Computed values

| Crystal | Space group | Functional | Cell length a [Å] | Lattice constant b [Å] | c-axis lattice parameter [Å] | Calculated density [g/cm^3] | Average nearest-neighbor distance ⟨dNN⟩ [Å] | β (conventional cell) [°] |
|---|---|---|---|---|---|---|---|---|
| monoclinic AuInTe2 | P2_1 | PBEsol | 6.612 | 4.450 | 7.743 | 8.265 | 2.668 | 90.27 |